Crystal & Symmetry & System & Method & Remark & Result \\
\hline
GaScN2 & P2/m & +2.4% (100) biaxial strain, out-of-plane dimension fixed & HSE & - & mean nearest-neighbour (NN) spacing 2.166 Å; minimum first-shell distance around Ga 2.146 Å; d_max from Ga to its first coordination shell 2.250 Å \\
InRhHf4 & P4/mmm & +2.4% (001) biaxial strain, out-of-plane dimension fixed & r²SCAN & - & mean nearest-neighbour (NN) spacing 2.998 Å; minimum first-shell distance around Hf 2.868 Å; d_max from Hf to its first coordination shell 3.330 Å \\
BaPd2Sn2 & C2/m & +2.4% uniaxial strain along [100], other dimensions held & r²SCAN & - & mean nearest-neighbour (NN) spacing 2.828 Å; minimum first-shell distance around Pd 2.680 Å; d_max from Pd to its first coordination shell 3.009 Å \\
GaRhRuZr & F-43m & sheared by +3.38% between the [110] and [001] axes & r²SCAN & - & mean nearest-neighbour (NN) spacing 2.665 Å; minimum first-shell distance around Zr 2.675 Å; d_max from Zr to its first coordination shell 2.750 Å \\
V3Au2 & I4/mmm & on the lattice of Ta3Au2 & r²SCAN & doubtful & mean nearest-neighbour (NN) spacing 2.755 Å; average of the 14 shortest interatomic distances from the V site 2.983 Å \\
AlNiCuHf & F-43m & cell parameters taken from HfPdNiAl & r²SCAN & - & mean nearest-neighbour (NN) spacing 2.698 Å; average of the 8 shortest interatomic distances from the Cu site 2.698 Å \\
AuSrGe3 & I4mm & cell parameters taken from SrAuSn3 & r²SCAN & - & mean nearest-neighbour (NN) spacing 2.952 Å; average distance from the Ge site to the atoms in its nearest-neighbour shell 2.841 Å \\
La2Pt2Al & Immm & on the lattice of La2Ni2Al & r²SCAN & - & mean nearest-neighbour (NN) spacing 2.740 Å; average of the 10 shortest interatomic distances from the Pt site 2.900 Å \\
Rb2AuCuSe2 & C2/m & on the lattice of Cs2AuCuSe2 & r²SCAN & - & mean nearest-neighbour (NN) spacing 2.779 Å; average of the 9 shortest interatomic distances from the Rb site 3.789 Å \\
Sn3ZrS7Se & P3m1 & sheared by +2.25% between the [11-20] and [1-100] axes & r2SCAN+D3(BJ) & - & mean nearest-neighbour (NN) spacing 2.567 Å; minimum first-shell distance around Zr 2.555 Å; d_max from Zr to its first coordination shell 2.577 Å \\
Pb3GeS3Se & R3m & cell parameters taken from Pb3SnS3Se & HSE & - & mean nearest-neighbour (NN) spacing 2.857 Å; average of the 6 shortest interatomic distances from the Ge site 2.858 Å \\
MgBaAsBr & P4/nmm & +2% (110) biaxial strain, out-of-plane dimension fixed & r²SCAN & - & mean nearest-neighbour (NN) spacing 2.991 Å; minimum first-shell distance around Br 3.220 Å; d_max from Br to its first coordination shell 3.440 Å \\
Pd2Pt & Cmcm & cell parameters taken from PtNi2 & r²SCAN & - & mean nearest-neighbour (NN) spacing 2.567 Å; average of the 12 shortest interatomic distances from the Pd site 2.590 Å \\
linzhiite (FeSi2) & - & +2% strain along the [001] axis, no transverse cell relaxation & r²SCAN & - & mean nearest-neighbour (NN) spacing 2.364 Å; minimum first-shell distance around Fe 2.364 Å; d_max from Fe to its first coordination shell 2.364 Å \\
TiZr4WN6 & P4mm & cell parameters taken from HfZr4TiN6 & r²SCAN & - & mean nearest-neighbour (NN) spacing 2.192 Å; average of the 6 shortest interatomic distances from the W site 2.244 Å \\
3C-SiC & F-43m & +4.5% biaxial strain in the (111) plane, other dimensions held & r²SCAN & - & mean nearest-neighbour (NN) spacing 1.900 Å; minimum first-shell distance around Si 1.900 Å; d_max from Si to its first coordination shell 1.958 Å \\
2H-MoTe2 & P63/mmc & -1.5% uniaxial strain along [1-100], other dimensions held & r2SCAN+rVV10 & - & mean nearest-neighbour (NN) spacing 2.709 Å; minimum first-shell distance around Te 2.709 Å; d_max from Te to its first coordination shell 2.718 Å \\
K3HCl2 & P-3m1 & +1.5% strain along the [11-20] axis, no transverse cell relaxation & r²SCAN & - & mean nearest-neighbour (NN) spacing 3.029 Å; minimum first-shell distance around Cl 3.122 Å; d_max from Cl to its first coordination shell 3.134 Å \\
Al5CoTaTi & P4/mmm & cell parameters taken from TiTaNbAl5 & r²SCAN & - & mean nearest-neighbour (NN) spacing 2.792 Å; average of the 12 shortest interatomic distances from the Co site 2.797 Å \\
Cu2NbHfSi4 & P4mm & cell parameters taken from TiNbCu2Si4 & r²SCAN & - & mean nearest-neighbour (NN) spacing 2.471 Å; average of the 12 shortest interatomic distances from the Hf site 2.770 Å \\
AlAgTi & P63/mmc & cell parameters taken from TiPdAl & r²SCAN & - & mean nearest-neighbour (NN) spacing 2.600 Å; average of the 11 shortest interatomic distances from the Ag site 2.763 Å \\
Ru2VTa & P4/mmm & cell parameters taken from ZrVRu2 & r²SCAN & - & mean nearest-neighbour (NN) spacing 2.717 Å; average of the 8 shortest interatomic distances from the Ta site 2.717 Å \\
HgCdS2 & Cm & cell parameters taken from MgHgS2 & HSE & - & mean nearest-neighbour (NN) spacing 2.501 Å; average of the 4 shortest interatomic distances from the Cd site 2.498 Å \\
NbTl2FrS4 & I-42m & +1.6% strain along the [110] axis, no transverse cell relaxation & r²SCAN & - & mean nearest-neighbour (NN) spacing 2.668 Å; minimum first-shell distance around Tl 3.154 Å; d_max from Tl to its first coordination shell 3.172 Å \\
FeLiF6 & R-3 & sheared by +5.4% between the [0001] and [11-20] axes & HSE & - & mean nearest-neighbour (NN) spacing 1.771 Å; minimum first-shell distance around F 1.738 Å; d_max from F to its first coordination shell 1.740 Å \\
W3Mo5 & C2 & on the lattice of Ta3Mo5 & r²SCAN & - & mean nearest-neighbour (NN) spacing 2.760 Å; average of the 14 shortest interatomic distances from the W site 2.956 Å \\
Na2InYI6 & R3 & on the lattice of Na2InBiI6 & HSE & - & mean nearest-neighbour (NN) spacing 3.120 Å; average of the 6 shortest interatomic distances from the Y site 3.045 Å \\
BeZnPbSiAs4 & I-4 & on the lattice of BeZnGeSiAs4 & r²SCAN & - & mean nearest-neighbour (NN) spacing 2.309 Å; average of the 4 shortest interatomic distances from the Pb site 2.609 Å \\
NaTlSe2 & R-3m & on the lattice of NaTlS2 & r²SCAN & - & mean nearest-neighbour (NN) spacing 2.794 Å; average of the 6 shortest interatomic distances from the Se site 2.811 Å \\
Ta2Ti & I4/mmm & cell parameters taken from TiV2 & r²SCAN & - & mean nearest-neighbour (NN) spacing 2.659 Å; average of the 13 shortest interatomic distances from the Ta site 2.824 Å \\
Al2CuZr2 & P4/mbm & cell parameters taken from Zr2AuAl2 & r²SCAN & - & mean nearest-neighbour (NN) spacing 2.655 Å; average of the 4 shortest interatomic distances from the Cu site 2.543 Å \\
V6Mo3ZnSn2 & Immm & on the lattice of V6Mo3Al2Zn & r²SCAN & - & mean nearest-neighbour (NN) spacing 2.576 Å; average of the 8 shortest interatomic distances from the Sn site 2.677 Å \\